Simulation summary

Calculations on monoclinic Hf$_{0.5}$Zr$_{0.5}$O$_{2}$ of space group P21/c doped with Ga (3.12% of cation sites) and Sc (3.12% of cation sites), compensated by vacancies on 1.56% of O sites (stress-free, Hf$_{15}$Zr$_{15}$GaScO$_{63}$ SQS supercell, one configuration) with r2SCAN+rVV10 (remark: not checked against measurements) yield a pseudocubic lattice parameter, shortest axis of 5.116 Å, a b$_{pc}$ (a$_{pc}$ ≤ b$_{pc}$ ≤ c$_{pc}$) of 5.190 Å and a longest cell edge in the pseudocubic setting of 5.269 Å.

Calculations on substitutional Y on the Mo site next to S vacancy in freestanding 2H-MoS$_{2}$ monolayer with HSE06 (remark: a lower bound, as the guest's own compounds aren't counted; not checked against measurements) yield a formation energy of the neutral defect (Mo-rich, Y from hcp Y) of 1.99 eV and a formation energy of the neutral defect (S-rich, Y from hcp Y) of 0.53 eV.

With HSE06 on r2SCAN geometries, we obtain for an O atom (bonded to 1 In, 1 Ga and 2 Zn; 2.89 Å from the defect) at an O vacancy (charge 0; the missing O was bonded to 2 In and 2 Zn; nearest metals Zn at 1.7 Å, Zn at 1.8 Å, In at 2.4 Å, In at 2.7 Å and Zn at 2.7 Å) in amorphous indium gallium zinc oxide with an atomic ratio of In:Ga:Zn = 5:1:3 (remark: such values missed their lab check; a learned potential made the glass) a nuclear quadrupole coupling constant C_Q of ¹⁷O of 2.71 MHz.

With HISS, we obtain for one added water molecule (whole or as two hydroxyls) in amorphous In-Ga-Zn oxide (In:Ga:Zn = 2:1:3) (at a site beside a void where it rests at charge 0 as two hydroxyls, with O bonded to Zn at 2.16 Å, In at 2.19 Å, Zn at 2.29 Å, and O bonded to Zn at 2.02 Å, Zn at 2.16 Å, In at 2.16 Å) (remark: a learned potential made the glass; not checked against measurements, and a related check on crystals missed; one site in one model) an energy of the hydroxyl pair with respect to the undissociated molecule of -1.31 eV.